Simulation summary

| crystal | case | functional | remark | result |
|---|---|---|---|---|
| α-cristobalite SiO₂(101) surface with a single-silanol density of 4.9 nm⁻² | reaction O-Co(iPr-amd)* + H2S → O-Co(SH)* + HiPr-amd (co-reactant's ligand exchange; following O-H* + Co(iPr-amd)2 → O-Co(iPr-amd)* + HiPr-amd; the grafted Co is bonded to one O and one OH of the surface; iPr-amd = N,N'-diisopropylacetamidinato), 1.63 nm² slab cell | ωB97M-V//r²SCAN+rVV10 | r2SCAN+rVV10 missed its lab check on barriers; the reference surface isn't in its lowest form; the reference surface relaxed to a lower form | activation energy from the adsorbed state 0.23 eV; apparent barrier referenced to separated reactants -0.21 eV; activation energy of the reverse reaction starting from the adsorbed products 0.69 eV; energetic span of the reaction path, desorption included (largest rise from any state to a later one) 1.32 eV |
| β-Si₃N₄(0001) terminated with 6.0 NH₂ and 6.0 NH groups per nm² | reaction N-H* + SiHCl3 → N-SiHCl2* + HCl (first ligand exchange), 1.50 nm² slab cell | r²SCAN+rVV10 | this method missed its lab check on barriers; a lower path may exist | activation energy from the adsorbed state 0.38 eV; energetic span of the reaction path, desorption included (largest rise from any state to a later one) 0.63 eV |